Simulation summary

| compound | symmetry | system | functional | calculated largest eigenvalue gap in the neighborhood of the Fermi level [eV] | calculated E_LUMO − E_HOMO [eV] |
|---|---|---|---|---|---|
| AlIn₂As₃ | C2 | - | HSE06 | 1.143 | 1.143 |
| Al₄ZnGeN₆ | Cm | C substituting for N (C_N) (site 4 of 4), site fraction 1/18 | EV93 | 2.333 | 0.740 |